Within r2SCAN meta-GGA, Cd6Nb6O19Se2 [I-42d] is found to have a volume of 13.9 Å³ per atom.